DFT results

With HSE06 hybrid DFT, we obtain for In2NSc6 (111) [Fm-3m] (10.3 Å film) a calculated band gap of 0.00 eV.

With DFT-LDA, we obtain for PdS2V (11-20) [P-6m2] (7.7 Å film) a calculated band gap of 0.00 eV.